| crystal | space group | system | functional | DOS near EF (about ±0.4 eV) [states/eV per atom] | spin polarization around the Fermi energy [%] | total magnetization of the cell [μB] |
|---|---|---|---|---|---|---|
| Rb2OsF6 | P-3m1 | neutral Rb vacancy, 27-atom cell | PBEsol | 0.470 | -99.89 | 7 |